{"formula": "ordered Hf₀.₅Ti₀.₅O₂", "sg": "I4̄m2, No. 119", "case": "(100) facet, 9.7 Å thin film", "xc": "LDA", "surface formation energy [J/m2]": 1.12}